LuCuSi (lutetium copper silicide) (P6$_{3}$/mmc, #194) by r2SCAN → net magnetic moment μ 0.00 μB/atom
LiRhSe$_{2}$ (lithium rhodium selenide) (P$\bar{3}$m1, #164) by optB86b-vdW → net magnetic moment μ 0.00 μB/atom